Simulation summary

HSE06 run on YNi₂B₂ (space group Fddd, orthorhombic), -1% [001] uniaxial strain finished: computed band gap = 0.00 eV
PET-MAD-S 1.6 (machine-learned potential) run on PtAgCuAl (space group Pmmm, orthorhombic) finished: volume = 14.4 Å³/atom